Computed values

Crystal	Space group	Functional	Density of states within about 0.4 eV of the Fermi energy [states/eV per atom]
Ti₂CoAl₃	P4/mmm, no. 123	DFT-r2SCAN	0.693
NbPd₃	Fmmm, no. 69	DFT (LDA)	0.517